With DFT-PBEsol, we obtain for beta-quartz GeO₂ a relative energy vs. the Pccn polymorph of 8.67 meV atom⁻¹.
Calculations on SiO₂ (I4₁/amd, tetragonal) with DFT (LDA) (remark: doubtful: it includes the strain energy of another functional's geometry) yield a relative energy vs. the Pccn polymorph of -45.08 meV atom⁻¹.
With MACE-MPA-0 (machine-learned potential), we obtain for LiMnF₃ (P6₃22, hexagonal) (remark: not the ground state) a relative energy vs. the Pccn polymorph of 2.05 meV atom⁻¹.